Formula	Theory	Remark	Unrelaxed W<sub>ad</sub> [J/m^2]
Os3Ta on amorphous SiO2	DFT (r2SCAN)	a learned potential made the glass	1.422